Calculated properties

Zn₅Zr₃ (#63) by r2SCAN → width of hyperbolic range 0.00 eV, mean interband ε2 from 800 to 2500 nm 42
YPdAs2 (P4/nmm) by r2SCAN → width of hyperbolic range 0.00 eV, mean interband ε2 from 800 to 2500 nm 47
Cu₅YLa₄ (#123) by r2SCAN → width of hyperbolic range 0.00 eV, mean interband ε2 from 800 to 2500 nm 24
Ag₂PdCa₄ (#166) by r2SCAN → width of hyperbolic range 0.00 eV, mean interband ε2 from 800 to 2500 nm 44